Computed values

1. gaseous AlF2(PMe3), name: difluoro(trimethylphosphine)aluminium: ωB97M-V//ωB97X-D3(BJ) (remark: not checked against measurements) AEA (anion consists of loosely bound fragments) 1.38 eV
2. TaSi2 [P6422], (10-11) surface, outer planes as cut: Si/Si/Si/TaSi at depths of 0.0/0.1/0.7/1.2 Å: r²SCAN+rVV10//rev-vdW-DF2 (remark: not checked against measurements) vacuum work function 5.03 eV; vs measured: TaSi2 (P6222): work function = 4.71 eV (298 K)
3. CH2OH(a) → CHOH(a) + H(a) on TiN(100)-N/Ti: rev-vdW-DF2 (remark: this method missed its lab check) forward activation barrier from the adsorbed reactant 1.60 eV
4. a-InGaZnO4 obtained at a quenching rate of 270 K ps⁻¹, O atom (bonded to 1 In, 1 Ga and 1 Zn at 1.83 to 2.04 Å), defect-free, quenched sample 3: r²SCAN with semicore states (remark: such values missed their lab check; a learned potential made the glass) NQCC C_Q for ¹⁷O 6.00 MHz
5. L10 PdCd, r2SCAN structure: LAK Sharvin conductance per unit area through the (001) plane 0.807 ×10¹⁵ S/m², Sharvin conductance per unit area through the (100) plane 0.619 ×10¹⁵ S/m², Sharvin conductance per unit area through the (110) plane 0.529 ×10¹⁵ S/m², Sharvin conductance per unit area through the (101) plane 0.645 ×10¹⁵ S/m², Sharvin conductance per unit area through the (111) plane 0.623 ×10¹⁵ S/m²
6. isolated neutral B–Ta atom pair, lowest electronic state found, relative to the separate atoms: scalar-relativistic r²SCAN (remark: not checked against measurements; lacks spin-orbit coupling, which matters here) two-body interaction energy at 1.3 Å separation 6.857 eV, two-body interaction energy at 1.4 Å separation 2.964 eV, two-body interaction energy at 1.5 Å separation 0.295 eV, two-body interaction energy at 1.6 Å separation -1.395 eV, two-body interaction energy at 1.8 Å separation -2.993 eV
7. α-cristobalite SiO2(101) with 4.9 single silanols per nm², etch step (*CH2)(*O)2SiF + CH3F(g) → (*O)2SiF2 + *CH2(CH3) (CH3F breaking the Si-C back bond; CH2 in place of one of the site's O neighbours), 1.63 nm² cell: RPBE//r²SCAN+rVV10 (remark: not checked against measurements) pre-reaction adsorption energy, negative for a bound state -0.04 eV
8. dimerized Si(100)-(2×1) slab with one Si–NH2 and one Si–H bond per dimer (all Si–NH2 on the same side of the row), band of the Si-N stretch of NH2 bonded to Si (mixed with the motion of the slab's own bonds; 3 modes per cell) at the reacting site before the step N-H* + MoO2Cl2 → N-MoO2Cl* + HCl, 1.2 nm² cell: r²SCAN+rVV10 mean bond distance of the stretching bonds 1.743 Å, Cartesian IFC between the bonded atoms in the bond direction 19.8 eV/Å², contribution of the assigned motion to the band 73 %
9. surface reaction C2H5* + O* ⟶ C2H4* + OH* on the W(110) slab: rev-vdW-DF2 (remark: not checked against measurements) ΔE_rxn (species adsorbed separately) 0.64 eV
10. amorphous Si3N4 with 4.3 NH2 and 4.3 NH per nm², reaction N-H* + MoO2Cl2 → N-MoO2Cl* + HCl at a full inhibitor layer of butyltrihydroxysilane (bound by Si(nBu)(OH)3 + NH2* → SiC4H11O3* + NH3; 3.4 per nm²), 1.16 nm² cell: ωB97M-V//r²SCAN+rVV10 (remark: not checked against measurements; an unconfirmed saddle; its edge-sharing tetrahedra may be unusually reactive; one patch of a glass that a learned potential made; the slab has a lower form) saddle-point energy relative to the isolated reactants 1.61 eV, barrier height measured from the adsorbed state 2.30 eV
11. a free-standing (100) film of 4 cation layers cut from monoclinic (P21/c) HfO2, bare: r²SCAN+rVV10 (remark: not checked against measurements; the k-mesh can miss a band edge) mean IE of the two faces 7.57 eV, EA (average of both surfaces) 3.37 eV, computed band-gap energy (counting any surface states) 4.20 eV
12. the gas-phase reaction GaH3(NH2Me) → GaH3 + MeNH2: ωB97M(2)//PBE0-D3(BJ) (remark: this method missed its lab check) bond dissociation enthalpy at 298 K 99.6 kJ/mol
13. thermal ALD of Mo on Mo(321) from MoCl5, then N2H4, doses: 10 Pa for 2 s then 100 Pa for 10 s, with 5 s purges: a mean-field microkinetic model on RPBE//rev-vdW-DF2 (worse than guessing on published processes) (remark: this model missed its lab check; every site acts as a step edge in the model; saturation is unsure, as dense layers rebuild the surface; no growth of Mo, with solid MoCl2 favoured; that may be false, as this functional puts deposition too far uphill) net growth per cycle (GPC) of Mo at 100 °C 0.00 atoms/nm², net growth per cycle (GPC) of Mo at 200 °C 0.00 atoms/nm²
14. gaseous di-sec-butylamine (HNsBu2), C atom (bonded to 3 H and C; the 3rd highest in binding energy of 3 such; one of 2 alike), isolated molecule: PBEsol ΔSCF on r²SCAN+rVV10 geometries vacuum-referenced C 1s core-level binding energy calibrated against one experimental peak 290.13 eV, XPS chemical shift of C 1s vs. C bonded to 4 H in CH4(g) -0.71 eV
15. Al1 Cu1 [C2/m], (310)-oriented surface, outer planes as cut: Cu/Al2/Al/Cu at depths of 0.0/0.4/0.5/0.9 Å, axes: 12.1 × 4.1 × 6.9 Å: optB88-vdW//rev-vdW-DF2 (remark: not checked against measurements) vacuum work function 4.62 eV
16. non-crystalline In–Ga–Zn oxide with [In]:[Ga]:[Zn] = 1:1:4, Zn atom (bonded to 4 O; 3.37 Å from the defect) at an O vacancy (charge 0; the missing O was bonded to 1 Ga and 2 Zn; nearest metals Ga at 1.5 Å, Zn at 1.7 Å, Zn at 1.7 Å, Zn at 3.4 Å and Zn at 3.4 Å): DFT-r2SCAN (remark: not checked against measurements; a learned potential made the glass; with the core hole its sign may differ) Zn 1s BE shift (initial state only) vs. mean Zn BE of the defect-free film 0.44 eV, initial-state Zn 1s core-level binding energy shift relative to the same atom in the defect-free structure -0.07 eV
17. bare Rh(111), N atom (bonded to H and 2 Si) of intact adsorbed SiMe3(NHSiMe3), coverage 1.01 per nm²: RPBE ΔSCF on r²SCAN+rVV10 geometries (remark: its lab check passed, but had no case like this; at best metastable, as a reacted form is lower) N 1s binding energy (referenced to the Fermi level, calibrated to one measured line) 397.23 eV
18. a-In-Ga-O (cation ratio In:Ga = 1:1), O atom (bonded to 2 In and 1 Ga; 2.02 Å from the defect) at an O vacancy (charge +2; the missing O was bonded to 4 In; nearest metals In at 2.1 Å, In at 2.2 Å, In at 2.5 Å, In at 2.7 Å and Ga at 3.7 Å): HSE06 on r²SCAN geometries (remark: such values missed their lab check; a learned potential made the glass) NQCC C_Q for ¹⁷O 6.16 MHz
19. gaseous AlEt3: PBE0-D3(BJ) permanent electric dipole moment 0.02 D, HOMO level -6.91 eV, computed frontier orbital energy gap 6.44 eV, E_ZPE 506.6 kJ/mol, S°(298 K) 437 J/(mol K), harmonic ν̃ of the most intense IR band 652 cm-1
20. t-Hf0.5Zr0.5O2:Yb (P42/nmc) with 18.8% Yb on the cation sublattice and 4.69% charge-compensating V_O on the O sublattice, stress-free, one quasi-random Hf13Zr13Yb6O61 cell: DFT-HSE06 (remark: not checked against measurements; the tetragonal cell is distorted, and is tetragonal only on average; nearer to cubic than to tetragonal; 4f levels left out) computed band-gap energy (counting any defect levels) 5.55 eV
21. antipolar Pbca-HfO2 with 6.25% of the host cations replaced by silicon, clamped to the polar phase's (111) plane at -3% biaxial strain, in its own lowest orientation, one quasi-random Hf30Si2O64 cell: r²SCAN+rVV10 mean Bader net atomic charge on silicon 3.28 e, mean Bader net atomic charge on hafnium 2.72 e, mean Bader net atomic charge on oxygen -1.38 e
22. gas-phase reaction SiHMe(OEt)2 → SiMe(OEt) + EtOH: CCSD(T)//PBE0-D3(BJ) (remark: not checked against measurements) reaction enthalpy change, ΔH_rxn (298 K) 289.2 kJ/mol
23. Magnéli phase V5O9: rev-vdW-DF2 (remark: open d shells are described poorly without a U; only collinear orders in a small cell were searched) total magnetization per formula unit 7 Bohr magnetons, largest local moment 1.48 Bohr magnetons
24. gas-phase reaction NbCl4(NEtMe) → NbCl4 + NEtMe: r²SCAN-D4//PBE0-D3(BJ) (remark: not checked against measurements) bond dissociation enthalpy at 298 K 239.9 kJ/mol
25. reaction Al(acac)* → Al* + acac* on Al/Ni-terminated NiAl(110), acac: acetylacetonate: rev-vdW-DF2 length of the breaking Al-O bond in the transition state 2.63 Å, rigid-slab imaginary frequency at the first-order saddle point, given as a positive number 85 cm-1, net atomic Bader charges summed over the adsorbate in the transition state -0.36 e, zero-point energy correction to the forward activation energy -0.06 eV
26. 8-formula-unit SrTiO3 perovskite supercell with 1 Ca substituted for Sr, stress-free, space group P1: DFT-PBEsol (remark: not checked against measurements) ω_min of the optical phonons at Γ (40-atom cell, nonanalytic term excluded) 38 cm-1, frequency of the hardest optical Γ mode in the 40-atom cell with no LO-TO correction 818 cm-1
27. α-AlF3(01-12) at its sixfold-coordinated site, ligand transfer F* + SiCl3(CH3) → Cl* + SiFCl2(CH3), which hands Cl to a top Al atom (originally bonded to 6 F), 1.92 nm² cell: r²SCAN+rVV10 Cl-Al distance of the newly formed bond in the product 2.14 Å
28. isolated neutral Zn–Y atom pair, lowest electronic state found, relative to the separate atoms: scalar-relativistic ωB97M-V (remark: not checked against measurements) two-body interaction energy at 0.25 Å separation 11823.0 eV, two-body interaction energy at 0.3 Å separation 7594.8 eV, two-body interaction energy at 0.35 Å separation 5089.6 eV, two-body interaction energy at 0.4 Å separation 3554.5 eV, two-body interaction energy at 0.45 Å separation 2532.2 eV, two-body interaction energy at 0.5 Å separation 1852.6 eV
29. the gas-phase dissociation WOF4(NHMe2)⁺ (in loosely held pieces) → WOF4⁺ + HNMe2: ωB97M-V//ωB97X-D3(BJ) (remark: not checked against measurements) reaction energy for dissociation at 0 K 4.97 eV
30. an O vacancy in a stack of amorphous HfO2 between Ti3AlC(001) electrodes, 9.2 Å from the electrode's outer plane at interface 1, in the amorphous HfO2, at a site bonded to 4 Hf, 7.2×10¹³ per cm²: DFT-HSE06 (remark: one site in one model; includes a false magnetism of the electrode; not checked against measurements) formation energy at the metal gate Fermi level, chemical potential from O2 molecules 6.30 eV, energy change on transferring O from this site to an interstitial site within the gate metal (negative if favorable) 2.08 eV, ΔE_scav for O from this site into a C vacancy already present in the electrode (< 0 favourable) 0.72 eV, energy to move O from this site to the nearer interface (negative if favorable) 1.58 eV
31. isolated neutral Sn–I atom pair, lowest electronic state found, relative to the separate atoms: scalar-relativistic LDA (remark: not checked against measurements) two-body interaction energy at 0.8 Å separation 751.0 eV, two-body interaction energy at 0.9 Å separation 477.5 eV, two-body interaction energy at 1 Å separation 303.0 eV, two-body interaction energy at 1.1 Å separation 194.5 eV, two-body interaction energy at 1.2 Å separation 127.1 eV, two-body interaction energy at 1.3 Å separation 84.46 eV
32. porous carbon-doped oxide (SiCOH) with a methyl-to-silicon ratio of 2:3 (Si27C18O45H54 supercell), reaction Si-O + HF → Si-F + H-O of one molecule with one Si-O bond, at one 1.63 Å bond picked for a low product, with the attacked Si bonded to 3 O and 1 C, and the leaving O to 2 Si at an angle of 138° to the bond: PBE0-D3(BJ) on r²SCAN+rVV10 geometries (remark: barely checked against measurements; the glass is a bond-switching model; probably about 0.2 eV too low, to judge by coupled cluster on molecules; the highest of 2 saddles) transition state energy E_TS (referenced to the free gas and pristine glass) 0.95 eV, E_TS − E(lowest state of the molecule beside the bond) 1.28 eV